DFT results

[transition-state theory on r2SCAN+rVV10] clean TiN(100), reaction [C4H7O2]* + MoO2Cl2 → Cl* + [C4H7O2]MoO2Cl* at a full inhibitor layer of butanoic acid (bound by nPrCOOH → C4H7O2* + ½ H2; 5.6 per nm²), surface cell area 1.78 nm², p = 10 Pa (remark: not checked against measurements; from a constrained structure, not a true saddle; the adsorbed precursor is ionized, so this holds only at about one per cell; the constraint may raise the top; with estimated vibrations): activation energy of the reaction from the adsorbed state, from the local Arrhenius slope at 400 °C = 1.75 eV, log10 A (s⁻¹), reaction from the adsorbed state, 400 °C = 10.5, decadic logarithm of the rate coefficient in s⁻¹ for reaction out of the adsorbed state at 400 °C = -2.5, log10 of the site-normalised forward rate (s⁻¹) at 400 °C, reverse step neglected = -10.0
[transition-state theory on rev-vdW-DF2//r2SCAN+rVV10] non-crystalline HfO₂ with 6.7 surface OH groups per square nanometer, reaction Hf(NMe2)4 → HfC8H24N4(H)* (in which the surface's O-H bond parts, with what it took from the surface in brackets; Hf(NMe2)4 = tetrakis(dimethylamido)hafnium) at a full inhibitor layer of p-toluidine (bound by toluidine + OH* → C7H8N* + H2O; 4.2 per nm²), surface cell area 1.19 nm², p = 10 Pa (remark: not checked against measurements; a higher saddle may lie on the way; one patch of a glass that a learned potential made; with estimated vibrations): activation energy of the reaction from the adsorbed state, from the local Arrhenius slope at 250 °C = 3.14 eV, decadic logarithm of the rate coefficient in s⁻¹ for reaction out of the adsorbed state at 250 °C = -20.3, log10 of the site-normalised forward rate (s⁻¹) at 250 °C, reverse step neglected = -30.8
[transition-state theory on ωB97M-V//r2SCAN+rVV10] methylated a-SiO₂ slab modeling SiOCH, bearing 2.8 Si-CH₃ groups and 1.4 OH groups per nm², reaction O-H* + TiI4 → O-TiI3* + HI at a full inhibitor layer of (dimethylamino)trimethylsilane (bound by SiMe3(NMe2) + H* → SiC3H9* + C2H7N; 0.7 per nm²), surface cell area 1.45 nm², p = 10 Pa (remark: not checked against measurements; one patch of a glass that a learned potential made; the slab may have a lower form; with estimated vibrations): activation energy of the reaction from the adsorbed state, from the local Arrhenius slope at 400 °C = 1.01 eV, decadic logarithm of the rate coefficient in s⁻¹ for reaction out of the adsorbed state at 400 °C = 5.7, log10 k_r (reverse reaction, k_r in s⁻¹) at 400 °C = 6.8, −k_B d ln k_des/d(1/T) of the gaseous product at 400 °C = 0.33 eV, log10(k_des/s⁻¹) of the gaseous product at 400 °C = 11.7, log10 of the reaction probability at 400 °C = -7.4
[transition-state theory on optB88-vdW//r2SCAN+rVV10] clean (111) surface of copper, reaction CoCp(CO)2 → C7H4CoO2* + H* (by C-H scission; CoCp(CO)2 = dicarbonyl(cyclopentadienyl)cobalt), surface cell area 0.88 nm², p = 10 Pa (remark: r2SCAN+rVV10 missed its lab check on sticking probabilities; a structure isn't fully relaxed): activation energy of the reaction from the adsorbed state, from the local Arrhenius slope at 250 °C = 1.26 eV, decadic logarithm of the rate coefficient in s⁻¹ for reaction out of the adsorbed state at 250 °C = 1.1
[transition-state theory on r2SCAN+rVV10] hydroxylated (0001) surface of wurtzite ZnO with 5.6 bridging OH groups per nm², reaction O-H* + Ru(EtCp)2 → O-Ru(EtCp)* + EtCpH (Ru(EtCp)2 = bis(ethylcyclopentadienyl)ruthenium) at a full inhibitor layer of aniline (bound by aniline + OH* → C6H6N* + H2O; 4.9 per nm²), less one molecule per cell,, surface cell area 1.44 nm², p = 10 Pa (remark: not checked against measurements; from a constrained structure, not a true saddle; the polar slab has an unscreened field; with estimated vibrations): activation energy of the reaction from the adsorbed state, from the local Arrhenius slope at 250 °C = 5.67 eV, log10 A (s⁻¹), reaction from the adsorbed state, 250 °C = 12.9, decadic logarithm of the rate coefficient in s⁻¹ for reaction out of the adsorbed state at 250 °C = -41.7, log10 of the reaction probability at 250 °C = -54.0
[transition-state theory on r2SCAN+rVV10] non-crystalline Al₂O₃ with 7.2 surface OH groups per square nanometer, reaction O-H* + InMe3 → O-InMe2* + CH4 (InMe3 = trimethylindium) at a full inhibitor layer of (dimethylamino)trimethylsilane (bound by SiMe3(NMe2) + H* → SiC3H9* + C2H7N; 2.7 per nm²), surface cell area 1.11 nm², p = 10 Pa (remark: not checked against measurements; from a constrained structure, not a true saddle; one patch of a glass that a learned potential made; the slab has a lower form; with estimated vibrations): activation energy of the reaction from the adsorbed state, from the local Arrhenius slope at 250 °C = 0.86 eV, log10 A (s⁻¹), reaction from the adsorbed state, 250 °C = 11.3, decadic logarithm of the rate coefficient in s⁻¹ for reaction out of the adsorbed state at 250 °C = 3.1, log10 k_r (reverse reaction, k_r in s⁻¹) at 250 °C = -10.6, log10 of the reaction probability at 250 °C = -7.6
[transition-state theory on r2SCAN+rVV10] amorphous WO3 with 4.1 OH per nm² (a model of tungsten's native oxide), carrying the product of O-H* + MoCp2H2 → O-MoH2(C5H5)* + CpH, reaction MoH2(C5H5)* + H2 → MoH3(C5H5)* + H* (with that H on an atom that held the fragment), surface cell area 1.46 nm², p = 10 Pa (remark: not checked against measurements; a higher saddle may lie on the way; an unconfirmed saddle; one patch of a glass that a learned potential made): activation energy of the reaction from the adsorbed state, from the local Arrhenius slope at 250 °C = 0.74 eV, log10 A (s⁻¹), reaction from the adsorbed state, 250 °C = 10.7, decadic logarithm of the rate coefficient in s⁻¹ for reaction out of the adsorbed state at 250 °C = 3.6, log10 of the site-normalised forward rate (s⁻¹) at 250 °C, reverse step neglected = -4.5
[transition-state theory on rev-vdW-DF2//r2SCAN+rVV10] clean (110) surface of tungsten, reaction Si(OH)(OtBu)3 → Si(OtBu)3* + OH* (Si(OH)(OtBu)3 = tris(tert-butoxy)(hydroxy)silane) at a full inhibitor layer of (dimethylamino)trimethylsilane (bound by SiMe3(NMe2) → SiC5H14N* + ½ H2; 2.0 per nm²), surface cell area 1.48 nm², p = 10 Pa (remark: not checked against measurements; an unconfirmed saddle; its electronic state is in doubt; with estimated vibrations): activation energy of the reaction from the adsorbed state, from the local Arrhenius slope at 250 °C = 3.13 eV, decadic logarithm of the rate coefficient in s⁻¹ for reaction out of the adsorbed state at 250 °C = -18.7, log10 of the reaction probability at 250 °C = -32.0
[transition-state theory on optB88-vdW//r2SCAN+rVV10] silicon (100)-(2×1) surface in which every dimer carries one NH₂ group and one hydrogen atom (NH₂ always on the same side of the row), reaction N-H* + MoO2Cl2 → N-MoO2Cl* + HCl at a full inhibitor layer of butanethiol (bound by BuSH + NH2* → C4H9S* + NH3; 3.4 per nm²), less one molecule per cell,, surface cell area 1.18 nm², p = 10 Pa (remark: not checked against measurements; an unconfirmed saddle; with estimated vibrations): activation energy of the reaction from the adsorbed state, from the local Arrhenius slope at 400 °C = 1.27 eV, decadic logarithm of the rate coefficient in s⁻¹ for reaction out of the adsorbed state at 400 °C = 3.7, log10 of the reaction probability at 400 °C = -4.8
[transition-state theory on r2SCAN+rVV10] clean (0001) surface of ruthenium, reaction Ru(tmm)(CO)3 → Ru(tmm)(CO)2* + CO* (Ru(tmm)(CO)3 = tricarbonyl(trimethylenemethane)ruthenium) at a full inhibitor layer of benzenethiol (bound by PhSH → C6H5S* + ½ H2; 1.9 per nm²), less one molecule per cell,, surface cell area 1.57 nm², p = 10 Pa (remark: not checked against measurements; an unconfirmed saddle; the inhibitors move aside, over an unknown barrier; with estimated vibrations): activation energy of the reaction from the adsorbed state, from the local Arrhenius slope at 250 °C = 0.10 eV, log10 A (s⁻¹), reaction from the adsorbed state, 250 °C = 13.1, decadic logarithm of the rate coefficient in s⁻¹ for reaction out of the adsorbed state at 250 °C = 12.1, log10 k_r (reverse reaction, k_r in s⁻¹) at 250 °C = 11.0, log10 of the site-normalised forward rate (s⁻¹) at 250 °C, reverse step neglected = 4.2
[transition-state theory on rev-vdW-DF2//r2SCAN+rVV10] amorphous MoO3 with 4.1 OH per nm² (a model of molybdenum's native oxide), carrying the product of O-H* + MoO2(acac)2 → O-MoO2(acac)* + Hacac, reaction MoO2(acac)* + H2 → (MoO2(acac)·H2)* (with its H-H bond parted), surface cell area 1.46 nm², p = 10 Pa (remark: not checked against measurements; from a constrained structure, not a true saddle; one patch of a glass that a learned potential made; the precursor's own reaction is doubtful; with estimated vibrations): activation energy of the reaction from the adsorbed state, from the local Arrhenius slope at 250 °C = 1.75 eV, decadic logarithm of the rate coefficient in s⁻¹ for reaction out of the adsorbed state at 250 °C = -5.6, log10 k_r (reverse reaction, k_r in s⁻¹) at 250 °C = -2.4, log10 of the reaction probability at 250 °C = -18.0